{"compound": "β-Si3N4(10-10) slab, initially unpassivated, carrying adsorbed hydrogen at an areal density of 9.1 atoms/nm²", "system": "reaction 1/2 H2(g) → H(surface), in-plane supercell area: 1.32 nm2", "method": "rev-vdW-DF2//r2SCAN+rVV10", "remark": "not checked against measurements; a rebuilt layer, which a real surface needn't reach", "average reaction energy from zero to this coverage [eV]": -1.46, "average ΔE of reaction over the coverage range from 6.0 per nm² to the present coverage [eV]": -1.31}
{"compound": "barium-doped ZrO2 in the polar Pca2_1 phase, Ba on 6.25% of cation sites with compensating V_O on 3.12% of O sites", "system": "(001) thin film, +2% epitaxial strain, one Zr30Ba2O62 SQS supercell, lowest unconstrained path found for ferroelectric switching of 32 f.u.", "method": "DFT-r2SCAN", "remark": "not checked against measurements", "switching barrier Eb [meV per formula unit]": 45.7}